DFT results

Formula, Space group, Case, Theory, Result
rhombohedral Ga7P3N3Sb, No. 160, -, WC, D(E) averaged from about 0.4 eV below to about 0.4 eV above EF 0.116 states/eV per atom
hexagonal HfAu2, No. 191, -, PBEsol, lowest Γ-point phonon frequency excluding acoustic modes (imaginary reported as negative) 50.95 cm⁻¹
trigonal GeSi2, No. 156, -1.2% [0001] uniaxial strain, r2SCAN, cell volume per atom 20.7 Å³ per atom
trigonal Ge3C, No. 156, -, r2SCAN, cell volume per atom 18.7 Å³ per atom